Calculated properties

cleavage of the Sc–N bond by aqueous HF<sub>2</sub>⁻ in the ScCl<sub>2</sub>(H<sub>2</sub>O)-NHSc(OH)<sub>2</sub>(H<sub>2</sub>O) cluster model of ScN, 3 additional explicit H₂O, etchant at 1 mol L⁻¹, path starting with binding of the new group at the metal center by LC-ωPBE-D3(BJ)/SMD//B3LYP-D4 (remark: this method missed its lab check; no saddle was found, so a constrained structure stands in for it; includes the metal's uptake of water; the metal may hold too few waters; forms with a further bridge, which can be much lower, were left out) -> free energy of the third transition state (Sc-N bond breaking with hydrogen transfer) with respect to the isolated reactants at 25 °C -97.7 kJ mol⁻¹
bare NiSi(010), in the setting Pnma, whose b is the shortest axis, C atom (bonded to 3 H and N; one of 8 alike) of intact adsorbed Hf(NMe2)4, coverage 0.44 per nm² by PBEsol ΔSCF on r²SCAN+rVV10 geometries (remark: not checked against measurements; the thin slab distorts; the surface is metastable, as it has a lower form; partly dissociated, with a bond stretched by over 18%; a charge-transfer final state, so the main line may lie higher) -> core-level C 1s binding-energy shift (relative to C bonded to 3 H and N in gaseous Hf(NMe2)4, a mean over 8 such atoms, after adding the adsorbate-free surface's work function) -0.16 eV
α-cristobalite SiO<sub>2</sub>(101) slab bearing 4.9 single silanols (≡Si-OH) per square nanometer of surface, band of the bend of OH bonded to Hf and Si (mixed with the O-C stretch of CH3 bonded to O; one mode per cell) at the reacting site after the step O-Hf(OMe)3* + H2S → O-Hf(OMe)2(SH)* + MeOH (earlier: Hf(OMe)4 monomer binds at O-H and loses OMe as MeOH), cell covering 1.6 square nanometres by r²SCAN+rVV10 (remark: the product may have lower forms) -> assigned motion's contribution to the vibrational band 61 %
bare Al(111) surface, band of the antisymmetric C-H stretch of CH3 bonded to Si (the higher in wavenumber of 2 such; 2 modes per cell) at the reacting site after the step SiMe3(NMe2) → SiMe3* + NMe2*, cell covering 1.1 square nanometres by rev-vdW-DF2 (remark: not checked against measurements; the product may have lower forms) -> integrated IR absorption intensity per cell, polarised along the surface normal 0.5 km/mol
SiH<sub>3</sub>CH<sub>3</sub>_ad → CH<sub>3</sub>_ad + SiH<sub>3</sub>_ad on Br-precovered TaSi<sub>2</sub>(10-12) (Si-term., 7.9 Br_ad/nm²), 1.53 nm² of surface per periodic cell by rev-vdW-DF2 (remark: this method missed its lab check on clean surfaces' barriers; the layer has a lower arrangement that the search missed; the surface itself rearranges; the layer rearranges into a higher form than its reference, and a lower one may exist; may include a further rebuilding of the surface) -> transition-state energy relative to the gas-phase reactant 3.64 eV
amorphous HfO2 on amorphous In2O3, added Al atom (bonded to 5 O at 1.80 to 2.05 Å; 3.1 Å into the amorphous In2O3 from the interface) at Al on In's site with added H (charge +1; 3.5 Å into the amorphous In2O3 from the interface) in a stack by r²SCAN ΔSCF on HSE06 geometries (remark: atoms' shifts narrowly missed their lab check; one small model of the interface; includes a wider rearrangement of the stack) -> Al 2p core-electron binding energy (CEBE) relative to E<sub>v</sub> of amorphous In<sub>2</sub>O<sub>3</sub>, after one-point calibration to experiment 72.33 eV
zinc-blende gallium arsenide (F-43m, #216), Ir incorporated on the Ga sublattice, overall spin moment 0 μB when the defect charge is +2, 1 μB when it is +1 by HISS (remark: such values missed their lab check) -> Franck–Condon shift d<sub>FC</sub> in charge state +2, from the geometry of charge state +1 0.17 eV, HR factor, q = +2, starting at the q = +1 geometry 11, effective mode energy in charge state +2, one-dimensional +2/+1 configuration coordinate 14 meV, Franck–Condon shift d<sub>FC</sub> in charge state +1, from the geometry of charge state +2 0.18 eV, HR factor, q = +1, starting at the q = +2 geometry 12, effective mode energy in charge state +1, one-dimensional +2/+1 configuration coordinate 15 meV
IGZO (P2/m, #10), defect pair of the Zn vacancy and Sn incorporated on the Ga sublattice, ordered cation arrangement, net magnetization 1 μB (q = 0), 0 μB (q = -1) by HISS (remark: one charge is never the lowest (negative U); this method missed its lab check) -> (0/-) defect level above the top of the valence band 1.42 eV, (0/-) defect level below the bottom of the conduction band 2.62 eV
Si–O scission (cluster: Si(CH<sub>3</sub>)<sub>2</sub>(OH)-OSi(OH)<sub>3</sub>, model for: low-k SiCOH, etchant: aq. H<sub>3</sub>PO<sub>4</sub> with H<sub>3</sub>O⁺), associative route in 1 M pre-associated etchant with 3 extra explicit solvent waters by ωB97M-V/SMD//B3LYP-D4 (remark: this method missed its lab check) -> ΔG of the reactant complex vs. separated reactants (25 °C) 20.4 kJ mol⁻¹, Gibbs free energy change at 25 °C from the separated reactants to transition state 1 (Si-O bond-forming step) 56.8 kJ mol⁻¹, relative Gibbs energy of the intermediate adduct (25 °C, separated reactants taken as zero) 46.5 kJ mol⁻¹, Gibbs free energy ΔG at 25 °C of the second transition state, involving cleavage of the Si–O bond and 2 hydrogen transfers, referenced to infinitely separated reactants 97.6 kJ mol⁻¹, relative Gibbs energy of the post-reaction complex (25 °C, separated reactants as zero) 19.5 kJ mol⁻¹
reaction MoO2(acac)2* + H* → MoO2(acac)* + Hacac* on Mo(110) precovered with 4.6 H per nm², 1.75 nm² cell, Hacac: acetylacetone (enol), acac: acetylacetonate by rev-vdW-DF2 (remark: this method missed its lab check on clean surfaces' barriers; an adsorbed state may be short-lived; the barrier may be too high, as the path starts above the reactants' lowest state; the barrier may be too low, as DFT didn't follow the whole path; a lower path may have been missed; only an estimate, as no saddle converged) -> energy barrier measured from the isolated adsorbed reactants 2.12 eV
α-arsenic telluride, Ba incorporated on the As sublattice, 4i lattice site, nearest-neighbour shell of 3 Te atoms, mean separation 2.67 Å by DD-RSH-CAM -> nearest-neighbour Ba–Te distance, charge state +1 3.33 angstrom, distance of the Ba atom from the lattice site, charge +1 0.63 angstrom, nearest-neighbour Ba–As distance, charge state -1 3.30 angstrom, distance of the Ba atom from the lattice site, charge -1 0.88 angstrom
grain-boundary diffusion of Cl along the Σ11 (113)[1-10] symmetric tilt boundary of fcc Rh by RPBE (remark: the same calculation in r2SCAN missed its lab check) -> activation enthalpy of diffusion in the [1-10] direction, including any defect formation enthalpy 2.01 eV, activation enthalpy of diffusion in the [33-2] direction, including any defect formation enthalpy 2.52 eV, activation energy difference relative to bulk diffusion, along the easiest direction -0.58 eV, Q<sub>gb</sub> − Q<sub>v</sub> + E<sub>seg</sub> (minimum over directions, E<sub>seg</sub> < 0 for segregation) -1.31 eV
gas-phase ligand exchange between Nb(CH<sub>3</sub>)<sub>3</sub>Cl<sub>2</sub> and Zn(C<sub>2</sub>H<sub>5</sub>)<sub>2</sub> to form Nb(C<sub>2</sub>H<sub>5</sub>)(CH<sub>3</sub>)<sub>2</sub>Cl<sub>2</sub> and Zn(C<sub>2</sub>H<sub>5</sub>)(CH<sub>3</sub>) by ωB97X-D3(BJ) -> 298 K reaction entropy at 1 bar 12.9 J/(mol K), ΣZPE(products) − ΣZPE(reactants) 0.4 kJ mol⁻¹
monoclinic hafnium oxide, defect pair of Si incorporated on the Hf sublattice and La incorporated on the Hf sublattice, charge 0, spin 1/2, about C1 symmetry, nucleus: Si with 5 O at 1.67 to 1.84 Å, part of the defect, 2.99 Å from the atom with the most spin by HSE06 (remark: a lower, rearranged state exists) -> net spin within the atom's Voronoi cell -0.003 electrons, local s-channel spin population (PAW-sphere projection) -0.002 electrons, local p-channel spin population (PAW-sphere projection) -0.003 electrons, d-orbital spin population in the atom's PAW sphere 0.001 electrons
MgO(111) hydroxylated to 13.1 bridging OH per nm², band of the O-H stretch of hydrogen-bonded OH bonded to three Mg (the higher in wavenumber of 2 such; one mode per cell) at the reacting site after the step O-H* + Hf(NMe2)4 → O-Hf(NMe2)3* + HNMe2, cell covering 0.9 square nanometres by PBEsol (remark: such values missed their lab check in r2SCAN+rVV10; the product may have lower forms) -> harmonic frequency ω 3433 cm-1
C<sub>2</sub>H<sub>5</sub> on CH<sub>2</sub>CHCH<sub>2</sub>-precovered Ru(0001) (2.9 CH<sub>2</sub>CHCH<sub>2</sub>/nm²), 1.02 nm² of surface per periodic cell by r²SCAN+rVV10//rev-vdW-DF2 (remark: the same calculation in rev-vdW-DF2 missed its lab check on clean surfaces) -> reaction energy of formation from gaseous CH<sub>4</sub> and gaseous H<sub>2</sub> 0.96 eV, adsorption energy difference from the bare surface (positive if weaker) 0.25 eV
Si(100)-(2×1), with one F on each dimer atom, etch step (*O)(*Si)(*SiF)SiF + F(g) → (*O)(*Si)SiF2 + *SiF• (F• breaking the Si-Si dimer bond; O inserted in one of its back bonds), 1.18 nm² cell by ωB97M-V//r²SCAN+rVV10 with a CCSD(T) cluster correction (remark: not checked against measurements) -> reaction energy ΔE<sub>r</sub> from the isolated reactants to the product -4.28 eV
wurtzite gallium nitride (P6<sub>3</sub>mc, #186), defect pair of Be in an interstitial position and B incorporated on the Ga sublattice, defect charge +2, Cs point symmetry by RPBE at r²SCAN's lattice -> shortest B–N bond length at the defect 1.460 angstrom, shortest Be–N bond length at the defect 1.646 angstrom
Ru(C6H6)(chd) adsorbed on Al-terminated RuAl(100) precovered with 1.9 CH3CH(CH2)CH3 per nm², 1.61 nm² cell, chd: 1,3-cyclohexadiene by RPBE//rev-vdW-DF2 (remark: the same calculation in rev-vdW-DF2 missed its lab check on clean surfaces; it binds differently on the clean surface) -> adsorption energy difference from the bare surface (positive if weaker) 0.45 eV
β-Si<sub>3</sub>N<sub>4</sub>(0001) functionalized with NH<sub>2</sub> at 6.0/nm² and NH at 6.0/nm², band of the N-C stretch of CH3 bonded to N (mixed with the N-C stretch of CH2 bonded to C and N; C-C stretch of CH3 bonded to C; the higher in wavenumber of 2 such; one mode per cell) at the reacting site before the step N-Hf(NH2)(NEtMe)2* + NH3 → N-Hf(NH2)2(NEtMe)* + HNEtMe (earlier: Hf(NEtMe)4 binds at N-H and loses NEtMe as HNEtMe, then NH3 replaces the grafted group's NEtMe with NH2, releasing HNEtMe), cell covering 1.5 square nanometres by PBEsol -> d<sub>avg</sub> of the bonds involved in the stretching mode 1.447 angstrom
4H-silicon carbide (P6<sub>3</sub>mc, #186), defect pair of Ti incorporated on the Si sublattice and a Si-on-C antisite, 4H polytype, charge +3, spin 1/2, on the quasi-cubic site of C and the quasi-cubic site of Si, about Cs symmetry, nucleus: Si with 3 C at 1.87 to 1.91 Å, 2.65 Å from the atom with the most spin, mean of 2 alike by r²SCAN on HSE06 geometries (remark: the ground state is unsure; the isotropic part lacks core polarization) -> isotropic part of the ²⁹Si hyperfine tensor -51.7 MHz, silicon-29 dipolar hyperfine coupling constant (A∥ − A<sub>iso</sub>)/2 -13.7 MHz
gas-phase proton-transfer reaction NiCl<sub>2</sub> + HBr → NiBrCl + HCl by ωB97X-D3(BJ) -> 298 K reaction entropy at 1 bar 4.2 J/(mol K), ΣZPE(products) − ΣZPE(reactants) 1.0 kJ mol⁻¹
AlCl<sub>2</sub>* → AlCl* + Cl* step on Al-terminated D0₂₃-ZrAl<sub>3</sub>(110) by rev-vdW-DF2 (remark: this method missed its lab check) -> E<sub>TS</sub> − E<sub>IS</sub>, with the adsorbed reactant as initial state 0.26 eV
titanium (P6<sub>3</sub>/mmc, #194), Cl in an interstitial position, ground-state site, Cl–Ti coordination number 6, chlorine uptake from HCl with H<sub>2</sub> evolution by RPBE on rescaled r²SCAN geometries (remark: not checked against measurements) -> heat of solution without zero-point correction 0.90 eV, solution energy including r2SCAN zero-point energy 0.92 eV
O-vacancy–H complex near the interface of HfO<sub>2</sub> on SiO<sub>2</sub> on Si(001) (model 2), 2.6 Å into amorphous SiO<sub>2</sub> from interface 1, the upper Si(001) face against SiO<sub>2</sub> by HSE06 (remark: one site in one model) -> total spin moment in charge state 0 1 μB, H–Si bond length, the shortest bond of the H atom, in charge state 0 1.463 angstrom, q<sub>IAO</sub>(H), charge state 0 -0.17 e, max. Hirshfeld spin per atom (Si, q = 0) 0.67 μB
corundum (alumina), defect pair of Zr incorporated on the Al sublattice and Ge incorporated on the Al sublattice, charge -2, atom: Zr with 6 O at 2.00 to 2.24 Å, part of the defect by HSE06 ΔSCF on r²SCAN geometries (remark: such values missed their lab check, which had only other elements; less sure, as charge may have moved towards the hole) -> Zr 3d XPS chemical shift vs. Zr on the Al site (q = +1) -3.33 eV
WBr5 + PH3 → W(PH2)Br4 + HBr (gas-phase protonolysis) by ωB97M-V//ωB97X-D3(BJ) (remark: this method missed its lab check on transition metals' reaction enthalpies; strong spin-orbit coupling is left out) -> H(products) − H(reactants) at 298 K 32.8 kJ mol⁻¹, reaction Gibbs energy Δ<sub>r</sub>G at 100 °C and 1 bar 33.8 kJ mol⁻¹, reaction Gibbs energy Δ<sub>r</sub>G at 200 °C and 1 bar 33.6 kJ mol⁻¹, reaction Gibbs energy Δ<sub>r</sub>G at 300 °C and 1 bar 33.2 kJ mol⁻¹, reaction Gibbs energy Δ<sub>r</sub>G at 400 °C and 1 bar 32.6 kJ mol⁻¹
cubic (zinc blende) AlN with 6.25 cation% substitutional Mg and compensating N vacancies (2.08% of N sites), fully relaxed, single Al<sub>45</sub>Mg<sub>3</sub>N<sub>47</sub> SQS by HSE06 on r²SCAN+rVV10 geometries (remark: not checked against measurements) -> energy above the wurtzite phase 50.1 meV per formula unit
hydroxyl-covered β-Ga<sub>2</sub>O<sub>3</sub>(010) surface bearing 5.8 terminal and 5.8 bridging OH groups nm⁻², reaction O-Sn(NMe2)3* + H2O → O-Sn(NMe2)2(OH)* + HNMe2 (co-reactant's ligand exchange; following O-H* + Sn(NMe2)4 → O-Sn(NMe2)3* + HNMe2; the grafted Sn is bonded to one O and one OH of the surface), cell cross-section 1.37 nm² parallel to the surface by r²SCAN+rVV10 (remark: not checked against measurements; the reference surface relaxed to a lower form) -> energy of adsorption before reaction, with negative values for bound states -0.85 eV, reaction energy ΔE, separated reactants → separated products -0.27 eV, energy of the separated products relative to the separated reactants, at the best site found -0.52 eV, reaction energy from separated reactants to adsorbed products, before desorption -0.17 eV
CoI* dissociation to Co* and I* on the Co(0001) surface by rev-vdW-DF2 -> Co–I distance in the transition state, breaking bond 3.12 angstrom, imaginary frequency of the transition state (magnitude, rigid slab) 43 cm-1, total net Bader charge of the adsorbed species in the TS geometry -0.16 e, ΔE<sub>ZPE</sub>‡ for the forward reaction 0.00 eV
gaseous MoCl5(thf), name: pentachloro(tetrahydrofuran)molybdenum by ωB97M-V without VV10//ωB97X-D3(BJ) -> permanent dipole moment 6.17 D
the reactant complex of the gas-phase reaction Hf(MeCp)2(CH3)2 + HOSiH2OSiH2OH → Hf(OSiH2OSiH2OH)(MeCp)2(CH3) + CH4, singlet; path: direct proton transfer from the second OH; second reactant: a molecular model of a pair of neighbouring silanols; surface modeled: silica by ωB97X-D3(BJ) -> entropy relative to the separated reactants at 298 K and 1 bar -176.4 J/(mol K), Hirshfeld charge of the first reactant fragment 0.03 e